We ran PBE+D3(BJ) on AlPN2 [P-6m2, No. 187] (on the lattice of AlBN2) and found that its computed bandgap is 0.00 eV.